r2SCAN run on one oxygen atom introduced into the amorphous Ta4N5 structure, in one cell, at the highest saddle of the easiest endless path, with nearby atoms Ta 1.99, Ta 2.04, Ta 2.18, Ta 2.34 Å away (remark: a learned potential made the glass) finished: imaginary vibrational frequency of O in the fixed host (lowest of three modes) = 200 cm⁻¹, O vibrational frequency (host atoms fixed, middle of three modes) = 488 cm^-1, vibration frequency of the stiffest of the three oxygen modes in a static host = 728 cm^-1
r2SCAN run on an extra O atom in amorphous Ta50C25N25, in one cell, at the highest saddle of the easiest endless path, with nearby atoms Ta 1.92, Ta 2.01, Ta 2.09 Å away (remark: a learned potential made the glass) finished: imaginary vibrational frequency of O in the fixed host (lowest of three modes) = 165 cm⁻¹, O vibrational frequency (host atoms fixed, middle of three modes) = 474 cm^-1, vibration frequency of the stiffest of the three oxygen modes in a static host = 755 cm^-1
r2SCAN run on one oxygen atom introduced into the amorphous Ru72B28 structure, in one cell, at the highest saddle of the easiest endless path, with nearby atoms B 1.41, Ru 2.00, Ru 2.13, Ru 2.33, Ru 2.45 Å away (remark: a learned potential made the glass) finished: imaginary vibrational frequency of O in the fixed host (lowest of three modes) = 276 cm⁻¹, O vibrational frequency (host atoms fixed, middle of three modes) = 521 cm^-1, vibration frequency of the stiffest of the three oxygen modes in a static host = 662 cm^-1
r2SCAN run on one oxygen atom introduced into the amorphous W2C structure, in one cell, at the highest saddle of the easiest endless path, with nearby atoms W 1.95, W 1.99, W 2.07, W 2.38, W 2.47 Å away (remark: a learned potential made the glass) finished: imaginary vibrational frequency of O in the fixed host (lowest of three modes) = 217 cm⁻¹, O vibrational frequency (host atoms fixed, middle of three modes) = 477 cm^-1, vibration frequency of the stiffest of the three oxygen modes in a static host = 765 cm^-1
r2SCAN run on an extra O atom in amorphous Ru70Ta30, in one cell, at the highest saddle of the easiest endless path, with nearby atoms Ta 2.00, Ru 2.03, Ru 2.07, Ta 2.55 Å away (remark: a learned potential made the glass) finished: imaginary vibrational frequency of O in the fixed host (lowest of three modes) = 265 cm⁻¹, O vibrational frequency (host atoms fixed, middle of three modes) = 469 cm^-1, vibration frequency of the stiffest of the three oxygen modes in a static host = 561 cm^-1
r2SCAN run on an extra O atom in amorphous Ti42Si8N50, in one cell, at the highest saddle of the easiest endless path, with nearby atoms Ti 2.01, Si 2.02, Ti 2.03 Å away (remark: a learned potential made the glass) finished: imaginary vibrational frequency of O in the fixed host (lowest of three modes) = 135 cm⁻¹, O vibrational frequency (host atoms fixed, middle of three modes) = 423 cm^-1, vibration frequency of the stiffest of the three oxygen modes in a static host = 455 cm^-1